tetragonal polymorph of Hf<sub>0.5</sub>Zr<sub>0.5</sub>O<sub>2</sub> (P42/nmc) with titanium replacing 9.38% of the host cations, σ = 0, single SQS configuration, Zr<sub>15</sub>Hf<sub>14</sub>Ti<sub>3</sub>O<sub>64</sub>
functional: r²SCAN+rVV10
average effective coordination number of Ti: 4.5
mean bond length around Ti: 1.901 Å
average effective coordination number of Hf: 6.3
mean bond length around Hf: 2.119 Å
average effective coordination number of Zr: 6.6
mean bond length around Zr: 2.146 Å